Compound, Symmetry, Case, Method, Remark, Result
ordered Sn₀.₅Si₀.₅O₂, Cmmm, -, PBEsol, -, volume 10 Å³/atom
W₆Mo, R3̄, +4.5% (0001) biaxial strain, r2SCAN, -, volume 17 Å³/atom
sodium triselenide, Cmc2₁, -, PBE+D3(BJ), -, volume 24 Å³/atom
Fe₆Cd₄SbO₁₂, Fmm2, -, PBE+U, -, a 13.19 Å; cell parameter along the b axis 13.25 Å; unit cell dimension c 9.513 Å
Mo₆GaAs, Pm3̄, -, PET-OMAD-S (machine-learned potential), without LO-TO splitting, top zone-centre optical mode 280 1/cm
RbLiCoO₂, Cccm, -, PBE+U, -, largest single-site spin moment (m_max) 2.570 Bohr magnetons
Pt₂NiCd, C2/m, -0.5% (010) biaxial strain, MACE-MPA-0 (machine-learned potential), -, volume 15 Å³/atom
Au2PbSnO4, P-3m1, -, MACE-MPA-0 (machine-learned potential), without LO-TO splitting, top zone-centre optical mode 484 1/cm
AuCu3-type LuPd₃, -, -, SevenNet-0 (machine-learned potential), without LO-TO splitting, top zone-centre optical mode 150 1/cm
copper gallium telluride, P4/mmm, -, PET-OMat-S (machine-learned potential), -, volume 23 Å³/atom
L12 LaPd₃, -, -3% (001) biaxial strain, PBE, -, lowest zone-centre optic mode frequency (negative when imaginary) 85.56 1/cm
Sn3S2Se, C2/m, +1% uniaxial strain along [001], rev-vdW-DF2, -, volume 25 Å³/atom